Al2GaMn [I4/mmm, #139] | DFT-HSE06 | theoretical band gap 0.00 eV
PdS [P63/mmc, #194] | DFT (LDA) | theoretical band gap 0.00 eV; vs lab value: PdS (P42/m): band gap = 1.6 eV